Computed values

1. ScNiZnAl (space group F-43m, #216), spin-orbit: if heavy: phonons alone in r²SCAN, at 300 K resistivity due to phonon scattering at 300 K, calculated with the r2SCAN functional and any correction for spin-orbit interaction 24.36 μΩ-cm, r2SCAN electron mean free path at 300 K, including any spin-orbit correction 6.4 nm
2. NiZnGa4 (space group P4/mmm), spin-orbit: if heavy: phonons alone in r²SCAN, at 300 K resistivity due to phonon scattering at 300 K, calculated with the r2SCAN functional and any correction for spin-orbit interaction 15.16 μΩ-cm, r2SCAN electron mean free path at 300 K, including any spin-orbit correction 8.1 nm
3. Ti2SiN (space group P63/mmc), spin-orbit: if heavy: phonons alone in r²SCAN, at 300 K resistivity due to phonon scattering at 300 K, calculated with the r2SCAN functional and any correction for spin-orbit interaction 12.95 μΩ-cm, r2SCAN electron mean free path at 300 K, including any spin-orbit correction 10.4 nm
4. ScZr2B2N2 (space group R-3m, #166), spin-orbit: if heavy: phonons alone in r²SCAN, at 300 K resistivity due to phonon scattering at 300 K, calculated with the r2SCAN functional and any correction for spin-orbit interaction 12.57 μΩ-cm, r2SCAN electron mean free path at 300 K, including any spin-orbit correction 15.1 nm
5. In3Se4 (space group R-3m), spin-orbit: if heavy: phonons alone in r²SCAN, at 300 K resistivity due to phonon scattering at 300 K, calculated with the r2SCAN functional and any correction for spin-orbit interaction 98.56 μΩ-cm, r2SCAN electron mean free path at 300 K, including any spin-orbit correction 5.1 nm
6. CsCl-type HfOs, spin-orbit: if heavy: the Boltzmann equation for a metal (on r²SCAN's electron-phonon coupling, with PBEsol's spin-orbit correction) resistivity due to phonon scattering at 300 K, calculated with the r2SCAN functional and any correction for spin-orbit interaction 4.64 μΩ-cm, r2SCAN electron-phonon resistivity at 300 K in the lowest-resistivity direction, including any SOC correction 4.64 μΩ-cm, resistivity along the most resistive direction divided by that along the least resistive (r²SCAN, any spin-orbit correction included) 1.00, r2SCAN electron mean free path at 300 K, including any spin-orbit correction 78.4 nm, electron mean free time in the Drude model at 300 K 76.4 fs, r2SCAN resistivity of a square wire of width 8 nm at 300 K, including any spin-orbit correction 37.8 μΩ-cm
7. Ba2NbO4 (space group P4/mmm, #123), spin-orbit: if heavy: phonons alone in r²SCAN, at 300 K resistivity due to phonon scattering at 300 K, calculated with the r2SCAN functional and any correction for spin-orbit interaction 24.70 μΩ-cm, r2SCAN electron mean free path at 300 K, including any spin-orbit correction 12.5 nm
8. Sc7As5Te2 (space group R-3m), spin-orbit: if heavy: the Boltzmann equation for a metal (on r²SCAN's electron-phonon coupling, with PBEsol's spin-orbit correction) resistivity due to phonon scattering at 300 K, calculated with the r2SCAN functional and any correction for spin-orbit interaction 21.78 μΩ-cm, r2SCAN electron-phonon resistivity at 300 K in the lowest-resistivity direction, including any SOC correction 14.69 μΩ-cm, resistivity along the most resistive direction divided by that along the least resistive (r²SCAN, any spin-orbit correction included) 43.10, r2SCAN electron mean free path at 300 K, including any spin-orbit correction 15.2 nm, electron Drude lifetime τ_D at T = 300 K from r2SCAN, with spin–orbit correction if any 30.5 fs, r2SCAN resistivity of a square wire of width 8 nm at 300 K, including any spin-orbit correction 31.2 μΩ-cm
9. YHfTaB6 (space group P6mm), spin-orbit: if heavy: the Boltzmann equation for a metal (on r²SCAN's electron-phonon coupling, with PBEsol's spin-orbit correction) resistivity due to phonon scattering at 300 K, calculated with the r2SCAN functional and any correction for spin-orbit interaction 11.30 μΩ-cm, r2SCAN electron-phonon resistivity at 300 K in the lowest-resistivity direction, including any SOC correction 9.81 μΩ-cm, resistivity along the most resistive direction divided by that along the least resistive (r²SCAN, any spin-orbit correction included) 1.66, r2SCAN electron mean free path at 300 K, including any spin-orbit correction 25.9 nm, electron mean free time in the Drude model at 300 K 30.9 fs, r2SCAN resistivity of a square wire of width 8 nm at 300 K, including any spin-orbit correction 30.3 μΩ-cm